First-principles data

With our DFT code (r2SCAN), we obtain for Si, doped with 10^18.9 cm⁻³ Ga, grown at 1050 °C (remark: in holes, at the solubility limit) a log10 of the doping limit in cm⁻³ of 20.32.

Calculations on SnO, doped with 10^17 cm⁻³ Li, grown at 400 °C with anion share 1 with VASP (PBEsol) (remark: in holes, at the solubility limit) yield a log10 of the doping limit in cm⁻³ of 19.39.

Calculations on ZnTe, doped with 10^15 cm⁻³ Li, grown at 930 °C with anion share 1 with our DFT code (r2SCAN) (remark: in holes, at the solubility limit) yield a log10 of the doping limit in cm⁻³ of 20.45.

Calculations on 1100 °C-grown WS2 + 5% MoS2 alloy (anion share 0.87, Nb dopant at 10^20.6 atoms/cm³) with HSE06 defect energies with mass action (remark: in holes, at the solubility limit) yield a log10 of the doping limit in cm⁻³ of 20.70.